DFT results

| crystal | space group | case | theory | remark | result |
|---|---|---|---|---|---|
| barium tritelluride | P-42₁m | F at the Te position (F_{Te}), site 4e at 0.2 0.7 0.5 | r²SCAN+rVV10 with HSE06 band edges | - | transition level above valence band (+1/0) 0.52 eV; transition level below conduction band (+1/0) 0.98 eV; transition level above valence band (0/-1) 0.55 eV; transition level below conduction band (0/-1) 0.94 eV |
| h-boron nitride | - | complex of C at the B position and Mg at the B position (C_{B}–Mg_{B}) | PBE0 | C_B–Mg_B(-2) has rearranged away from the named sites | transition level above valence band (0/-2) 5.30 eV |
| BaCu2Se2 | Pnma | Cu on Ba's site | r²SCAN with HSE06 band edges | - | transition level above valence band (0/-1) 0.03 eV; transition level below conduction band (0/-1) 1.66 eV; transition level above valence band (-1/-3) 1.35 eV; transition level below conduction band (-1/-3) 0.33 eV |
| Zn₂TeSe | P3m1 | Se vacancy defect (Vac_{Se}) | DD-RSH-CAM | - | transition level above valence band (+2/0) 0.77 eV; transition level below conduction band (+2/0) 1.19 eV |
| MgSnN2 | I-42d | O on N's site | r²SCAN with HSE06 band edges | - | transition level above valence band (+1/0) 2.15 eV; transition level below conduction band (+1/0) 0.03 eV |
| YBi(PO4)2 | I-4m2 | Cl on O's site, site 8i at 0.32 0 0.1 | r²SCAN with HSE06 band edges | - | transition level above valence band (+1/-1) 3.79 eV; transition level below conduction band (+1/-1) 2.46 eV |
| 2H-CuAlO2 | P63/mmc | interstitial Al | r²SCAN with HSE06 band edges | - | transition level above valence band (+3/+2) 1.28 eV; transition level below conduction band (+3/+2) 2.21 eV; transition level above valence band (+2/+1) 1.74 eV; transition level below conduction band (+2/+1) 1.75 eV; transition level above valence band (+1/0) 2.65 eV; transition level below conduction band (+1/0) 0.85 eV |
| sulvanite-type copper tantalum sulfide | - | Cu interstitial (Cuᵢ) | DD-RSH-CAM | - | transition level above valence band (+1/0) 2.76 eV; transition level below conduction band (+1/0) 0.84 eV; transition level above valence band (0/-1) 3.34 eV; transition level below conduction band (0/-1) 0.26 eV |
| sinoite (disilicon dinitride oxide) | - | As at the Si position (As_{Si}) | HSE06 | - | transition level above valence band (+1/-1) 3.63 eV; transition level below conduction band (+1/-1) 2.96 eV; transition level above valence band (-1/-3) 5.62 eV; transition level below conduction band (-1/-3) 0.97 eV |
| HgIn₄P₄S | R3m | Sn at the In position (Sn_{In}), site 3a at 0 0 0.4 | r²SCAN+rVV10 with HSE06 band edges | - | transition level above valence band (+1/0) 1.16 eV; transition level below conduction band (+1/0) 0.01 eV |
| cristobalite-type boron arsenate | - | N at the O position (N_{O}) | HSE06 | further charges may be stable | transition level above valence band (+3/+2) 1.07 eV; transition level below conduction band (+3/+2) 5.79 eV; transition level above valence band (+2/+1) 1.08 eV; transition level below conduction band (+2/+1) 5.78 eV; transition level above valence band (+1/0) 1.43 eV; transition level below conduction band (+1/0) 5.43 eV |
| wurtzite GaN | P63mc | C on Ga's site next to Ge on Ga's site | HSE06 | at or just beyond a band edge in HSE06 | transition level above valence band (+1/0) 3.23 eV; transition level below conduction band (+1/0) -0.03 eV |